First-principles data

lead(II) oxide (PbO), two-dimensional (2D) nanosheet / GGA-PBEsol / ionisation energy: 4.7 eV
S3 Se1 W2, two-dimensional (2D) nanosheet / GGA-PBE (remark: doubtful) / ionisation energy: 5.7 eV
S1 Se3 Zr2, two-dimensional (2D) nanosheet / HSE06@PBE / ionisation energy: 6.8 eV
S3 Sb4 Se1 Te2, two-dimensional (2D) nanosheet, uniaxial strain of +2.4% in the sheet plane, transverse to the shortest primitive vector, no Poisson relaxation / HSE06@PBE (remark: doubtful) / ionisation energy: 5.4 eV
Co1 P1 S4, two-dimensional (2D) nanosheet / DFT-LDA / ionisation energy: 5.7 eV
SnO, sheet / GGA-PBE / ionisation energy: 5.3 eV
S1 Se1 Zr1, two-dimensional (2D) nanosheet / GGA-PBEsol (remark: doubtful) / ionisation energy: 5.7 eV
zirconium tin platinum selenide (ZrSn<sub>2</sub>PtSe<sub>8</sub>), two-dimensional (2D) nanosheet / GGA-PBEsol / ionisation energy: 5.7 eV
GeCl2, sheet / r²SCAN / ionisation energy: 7.2 eV
Al1 Ga1 In4 Se3 Te3, two-dimensional (2D) nanosheet, biaxial strain ε<sub>∥</sub> = -0.75% / GGA-PBE (remark: doubtful) / ionisation energy: 5.5 eV
Hf1 O3 Te1 Zr1, two-dimensional (2D) nanosheet, uniaxial strain ε<sub>xx</sub> = -1%, x ∥ shortest lattice vector / GGA-PBE (remark: doubtful) / ionisation energy: 5.2 eV
tungsten molybdenum telluride (WMoTe<sub>4</sub>), two-dimensional (2D) nanosheet, biaxial strain ε<sub>∥</sub> = -0.8% / GGA-PBE / ionisation energy: 4.8 eV
In4Te2SeS, sheet / GGA-PBE (remark: doubtful) / ionisation energy: 5.3 eV
In4TeSSe2, sheet / PBE+D3(BJ) (remark: doubtful) / ionisation energy: 5.7 eV
Sb2S3, sheet, +1.5% biaxial strain in its plane / PBE0@PBE / ionisation energy: 6.1 eV
antimony telluride (Sb<sub>2</sub>Te<sub>3</sub>), two-dimensional (2D) nanosheet, uniaxial strain of +1% in the sheet plane, transverse to the shortest primitive vector / GGA-PBE / ionisation energy: 4.7 eV
PdTe2, sheet / LDA+SOC / ionisation energy: 5.4 eV
MoW2S6, sheet / GGA-PBEsol / ionisation energy: 5.8 eV
Mo1 S3 Se1 W1, two-dimensional (2D) nanosheet / HSE (remark: doubtful) / ionisation energy: 6.2 eV
Ge2 Pt1 S3 Se3, two-dimensional (2D) nanosheet / r²SCAN (remark: doubtful) / ionisation energy: 5.8 eV
In2 Se1 Te1, two-dimensional (2D) nanosheet / DFT-LDA (remark: doubtful) / ionisation energy: 5.4 eV
chromium(III) chloride (CrCl<sub>3</sub>), two-dimensional (2D) nanosheet / HSE / ionisation energy: 8.2 eV
tin bismuth telluride (SnBi<sub>2</sub>Te<sub>4</sub>), two-dimensional (2D) nanosheet / r2SCAN+SOC / ionisation energy: 5.2 eV
S1 Se3 W2, two-dimensional (2D) nanosheet, biaxial strain ε<sub>∥</sub> = +2% / HSE (remark: doubtful) / ionisation energy: 5.8 eV